1. Au2AgInSb in P3m1: r²SCAN volume 22.5 Å³ per atom
2. SnGeTe2 in R3m: r2SCAN+rVV10 volume 31.2 Å³ per atom